Calculated properties

r²SCAN + spin-orbit coupling run on C8H11N5O3 in P-1 finished: valence-band spin splitting Δv = 0.00 meV, valence-band spin-splitting strength αv = 0.00 eV Å, SOC-induced conduction-band spin splitting = 0.00 meV, spin-splitting coefficient αCB = 0.00 eV Å
r²SCAN + spin-orbit coupling run on Rb3LaAs2O6 in P-3m1 finished: valence-band spin splitting Δv = 0.00 meV, valence-band spin-splitting strength αv = 0.00 eV Å, SOC-induced conduction-band spin splitting = 0.00 meV, spin-splitting coefficient αCB = 0.00 eV Å